First-principles data

At the DFT (r2SCAN) level, the recoil ejection of AlF from the surface of fluorinated α-Al2O3(0001), with 15.3 bridging F per nm², then modified (O replaced by 2 F: 2.9 per nm²) (COM kick to AlF along the outward normal, 5 Al-F bonds to slab, group's Al at depth 1.35 Å from topmost atom, A_cell = 1.37 nm², T = 0 K) shows an average Al-F bond length to the surface before the kick of 1.87 Å, a d_Al–F (intragroup, before kick) of 1.65 Å, a group Bader charge q_Bader before recoil of 1.71 e, an atoms-in-molecules (AIM) charge on the kicked Al before the impulse of 2.55 e and an average QTAIM charge of the F atoms directly bonded to it before the impulse of -0.86 e.